{"formula": "thermal ALD of Rh on Rh(111) using sequential exposures to Rh(acac)(CO)2, O2 and NH3", "case": "doses: 10 Pa for 2 s then 100 Pa for 10 s then 100 Pa for 10 s, with 5 s purges, acac: acetylacetonate", "xc": "a mean-field microkinetic model on r2SCAN+rVV10//rev-vdW-DF2 (worse than guessing on published processes)", "remark": "this model missed its lab check; depends on steps whose barriers are unknown; the model has no sink for the precursor's carbon, so any that stays limits growth; no sign that the precursor is stable; the slab's lower magnetic state isn't used", "upper temperature limit of the ALD window (scanned from 50 to 400 °C) [°C]": 325}